Calculated properties

F₆SrTi (space group R3̄m, No. 166), using the SrCrF₆ cell parameters by DFT-r2SCAN -> shear modulus (VRH average) 31.14 GPa, Young's modulus E in the Hill approximation 83.00 GPa, elastic stiffness constant C11 123.3 GPa, elastic stiffness constant C12 72.34 GPa, elastic stiffness constant C13 44.79 GPa
PbS₃Sn₂ (space group P3̄m1, No. 164), -1.5% strain applied along the [11̄00] axis by HSEsol -> computed bandgap 0.00 eV